DFT results

* α-aluminum(III) oxide, pair made of substitutional Mg on the Al site and a vacant O site, charge 0, spin 1/2, about C1 symmetry, nucleus: Al with 5 O at 1.79 to 1.98 Å, 3.72 Å from the atom with the most spin: r²SCAN on HSE06 geometries quadrupole coupling constant CQ(²⁷Al) 5.34 MHz, atomic spin population (Voronoi partitioning) 0.102 electrons
* aluminium nitride, vacant Al site, charge -1, spin 1, about Cs symmetry, nucleus: Al with 4 N at 1.87 to 1.93 Å, 1.87 Å from the atom with the most spin, mean of 2 alike: r²SCAN on HSE06 geometries quadrupole coupling constant CQ(²⁷Al) 6.13 MHz, atomic spin population (Voronoi partitioning) -0.004 electrons